Computed values

| Crystal | Symmetry | Case | Method | Remark | Result |
|---|---|---|---|---|---|
| Cu3Au-type VPt₃ | - | Mg replacing Pt (Mg_{Pt}), 4.17% Mg-doped | AM05 | doubtful: the k-mesh, or the interpolation on it, may be too coarse | net spin moment of the cell 11.41 μB |
| calcium palladium silicide (CaPd₃Si₂) | Imm2 | Ge replacing Si (GeSi) (site 2 of 2), on 1 of 12 sublattice sites | BEEF-vdW | - | density of states within about 0.4 eV of the Fermi level 0.376 states/eV per atom |
| Nb-Ir-Zn compound Nb₄Ir₅Zn | P4/mmm | - | vdW-DF3-opt1 | - | density of states within about 0.2 eV of the Fermi level 0.782 states/eV per atom |
| yttrium germanide (Y₂Ge₅) | Pmmn | (100) surface, 5.8 Å slab | DFT-HSE06 | doubtful | density of states within about 0.2 eV of the Fermi level 0.502 states/eV per atom |
| Hf3VSe6Te2 | Pm | sheet, 1 layer | r2SCAN+D3(BJ) | - | mean distance to the nearest neighbour 2.638 Å; height between the outermost atoms 3.730 Å; lattice constant a 6.473 Å; lattice constant b 7.449 Å |
| Co-Ag-Al compound Co₂Ag₃Al₃ | Cm | (010) surface, 5.7 Å slab | HSE03 | doubtful | work function 4.18 eV |
| Zr₃CAs | Cmcm | (110) surface, 13.3 Å slab | DFT-HSE06 | doubtful: it includes the strain energy of another functional's geometry | surface energy 2.35 J/m² |
| hafnium boride (HfB₁₂) | Fm-3m | - | DFT-HSE06 | - | theoretical band gap 0.00 eV |